[SevenNet-l3i5 (machine-learned potential)] CuNiAs [P4/nmm] (remark: doubtful: it relaxed to a cell whose proportions differ from the given one's by over 8%): shear modulus (Hill average) = 23.41 GPa, Young's modulus (Hill average) = 66.35 GPa, elastic constant C11 = 159.0 GPa, elastic constant C12 = 87.19 GPa, elastic constant C13 = 129.7 GPa, elastic constant C33 = 284.9 GPa